Crystal  Space group  Functional  Result
orthorhombic Sr$_{2}$LaIn$_{3}$  Cmmm  r²SCAN  density of states at the Fermi level 0.48 per eV per atom
YAcO2Se  P4mm  r²SCAN  volume per atom 22.7 Å³/atom
rhombohedral NpHO  R-3m  r²SCAN  d$_{NN}$(Np–O) 2.34 Å; d$_{NN}$(Np–H) 2.37 Å
Hf6ZnIn5  Cmmm  r²SCAN  volume-specific absorption cross-section σ$_{abs}$/V of a small sphere in H₂O (400–700 nm) 14 μm²/μm³; volume-specific absorption cross-section σ$_{abs}$/V of a small sphere in H₂O (700–1350 nm) 7.3 μm²/μm³